DFT results

Q: What does ωB97M-V//ωB97X-D3(BJ) give for the gas-phase dissociation RhH(CO)⁺ → Rh(CO) + H⁺ (remark: not checked against measurements; unsure, as CCSD(T) disagrees)?
A: The dissociation energy at 0 K is 8.11 eV.

Q: What does rev-vdW-DF2//r²SCAN+rVV10 give for the reaction Si* + F* + SiCl4(g) → SiCl* + SiFCl3(g) at a top Si atom (originally bonded to 3 O and 1 F) on α-cristobalite SiO2(101) with 4.9 × 10¹⁴ F atoms per cm² (1.63 nm² cell) (remark: not checked against measurements)?
A: The reaction energy of the ligand's uptake is 0.00 eV.

Q: What does ωB97M-V//ωB97X-D3(BJ) give for gaseous B(OMe) (name: methoxoboron)?
A: The ground-state spin multiplicity is 1.

Task: estimate the DD-PBE0 result for the molecular N2 interstitial defect in amorphous InGaO (In/Ga = 1/5) (at a site beside a void where it rests at charge 0 as an N2 molecule, with N bonded to no metal, and N bonded to no metal, Fermi level at the conduction band minimum, against N2 gas) (remark: a learned potential made the glass; not checked against measurements; without dispersion; one site in one model).
Answer: formation energy (charge 0) 0.80 eV

Task: estimate the LAK on r²SCAN geometries result for an O atom (bonded to 2 In and 1 Ga; to 2 In and 2 Ga without the defect; 1.58 Å from the defect) at interstitial H (charge -1; as a hydroxyl; nearest metals Ga at 2.4 Å, In at 2.5 Å, In at 2.6 Å, In at 2.8 Å and Ga at 3.0 Å) in InGaZnO4 in a low-density amorphous state at 4.75 g/cm³ (remark: such values missed their lab check; a learned potential made the glass; it may ionize in a larger cell; metals trap two of the electrons, and in HSE06 such forms are almost never as stable as charge +1).
Answer: quadrupole coupling C_Q of ¹⁷O 4.15 MHz

Task: estimate the HSE06 on r²SCAN geometries result for the V_As defect at the 90° Shockley partial with As core in gallium(III) arsenide [F-43m, No. 216] (Burgers vector 1/6⟨112⟩, line along ⟨110⟩, glide plane (111), core structure: glide set, with the double-period reconstruction, one defect per 16.0 Å of line) (remark: the same calculation in r2SCAN missed its lab check in Si; includes the potential of a charged line, which depends on the cell; a neighbour fills the vacancy at the core or in the bulk).
Answer: binding energy to the dislocation (positive if they attract, Fermi level 0.25 eV above the valence band) 1.48 eV and binding energy to the dislocation (positive if they attract, Fermi level 1.11 eV above the valence band) 3.12 eV

Task: estimate the DFT-r2SCAN result for a carbon-for-oxygen substitution (C_O) in baddeleyite-type hafnium dioxide (on the O site with 4 Hf neighbours at a mean 2.20 Å, net spin 1 μB at charge +1 and 0 μB at charge 0, in a metastable form at charge +1) (remark: one charge is never the lowest (negative U); the spin is unsure).
Answer: mass-weighted displacement ΔQ between the charge states (+1/0) 2.92 amu^½ Å and largest displacement of an atom between the charge states (+1/0) 0.17 Å

Task: estimate the rev-vdW-DF2 result for Ti(N(CH3)2)3 adsorbed on Si-terminated TiSi(210) (axes b < c < a).
Answer: net Bader charge on the adsorbate 0.00 e, work function change on adsorption (one adsorbate per 1.95 nm²) -0.87 eV and highest harmonic wavenumber of the adsorbate 3031 cm-1

Task: estimate the r²SCAN+rVV10//rev-vdW-DF2 result for HN(CH3)2 adsorbed on Si-terminated tetragonal MoSi2(112) precovered with 14.5 Si per nm² (1.24 nm² cell) (remark: the same calculation in rev-vdW-DF2 missed its lab check on clean surfaces; the surface itself rearranges; the layer rearranges into a higher form than its reference, and a lower one may exist; the layer is metastable).
Answer: adsorption energy (negative if bound) -1.53 eV and change in adsorption energy from the clean surface (positive if weaker) 0.04 eV

Q: What does harmonic transition-state theory on r²SCAN+rVV10//rev-vdW-DF2 give for the reaction MoO2(NH2)Br* → MoO2(NH2)* + Br* on Mo/N-terminated β-Mo2N(001) (remark: the same calculation in rev-vdW-DF2 missed its lab check on barriers)?
A: The log10 of the forward rate constant in s⁻¹ (200 °C) is 10.0, the log10 of the forward rate constant in s⁻¹ (300 °C) is 10.5, the log10 of the forward rate constant in s⁻¹ (400 °C) is 10.9 and the log10 of the backward rate constant in s⁻¹ (300 °C, per site at unit coverages) is 12.4.

Task: estimate the r²SCAN+rVV10 result for the reaction Hf(NO3)4 → HfN4O12* (with its ring open) at a full inhibitor layer of bis(dimethylamino)dimethylsilane (bound by SiMe2(NMe2)2 → SiC4H12N* + C2H6N*; 1.3 per nm²) on clean (110) surface of tungsten (1.48 nm² cell).
Answer: reacting N-O distance at the transition state 1.61 Å, reacting N-W distance at the transition state 2.36 Å and reacting O-W distance at the transition state 2.09 Å

Q: What does transition-state theory on rev-vdW-DF2//r²SCAN+rVV10 give for the reaction O-H* + Hf(NMe2)4 → O-Hf(NMe2)3* + HNMe2 (Hf(NMe2)4 = tetrakis(dimethylamido)hafnium) at a full inhibitor layer of (dimethylamino)trimethylsilane (bound by SiMe3(NMe2) + H* → SiC3H9* + C2H7N; 2.7 per nm²) on a-MoO3 surface (4.1 OH nm⁻²) representing the native oxide of molybdenum (1.46 nm² cell, gas at 10 Pa) (remark: not checked against measurements; a surface atom is drawn up, over an unknown barrier; may be too low, as electrons probably enter the slab's coarsely sampled conduction band; one patch of a glass that a learned potential made; with estimated vibrations)?
A: The Arrhenius activation energy of desorption of the gaseous product (250 °C) is 0.62 eV and the log10 of the rate constant of desorption of the gaseous product in s⁻¹ (250 °C) is 12.8.

Task: estimate the r²SCAN on r²SCAN+rVV10 geometries result for an S atom (in SH; bonded to H, and to Ga of the surface) of reacted H2S (split into SH (on Ga) and H (on N)) on bare GaN(10-10) (coverage 1.01 per nm²) (remark: other products may be lower).
Answer: Bader charge of S (ground state) -0.41 e, Bader charge of S (with the core hole, counting its charge) -0.23 e and adsorbate's gain of Bader electrons with the core hole (which overstates the charge transfer) 0.34

Q: What does LC-ωPBE-D3(BJ)/SMD//B3LYP-D4 give for H3O⁺-assisted hydrolytic Ge–F bond scission in aqueous [GeF4–F]⁻ (3 further explicit waters, etchant at 1 mol/L, associative path) (remark: this method missed its lab check; a structure keeps a stray imaginary mode)?
A: The Gibbs energy of the first transition state relative to the separated reactants (Ge-O forms, 25 °C) is 39.0 kJ/mol.

Task: estimate the r²SCAN+rVV10//rev-vdW-DF2 result for cyclo[C(CH(CH2)(CH3))CHCC(CH3)(O)CHCH] adsorbed on Ru(10-15) (remark: the same calculation in rev-vdW-DF2 missed its lab check).
Answer: formation energy (against CH4(g), H2O(g) and H2(g)) 7.91 eV

Q: What does HSE06+rVV10 on r²SCAN+rVV10 geometries give for isolated Pd atom on free-standing monolayer 1H-MoS2 with one Re-for-Mo substitution (where it lands, in a periodic sheet of 81 atoms) (remark: the spin state depends on the k-mesh)?
A: The highest filled level relative to the vacuum (on the atom's side) is -4.57 eV and the lowest empty level relative to the vacuum (on the atom's side) is -4.13 eV.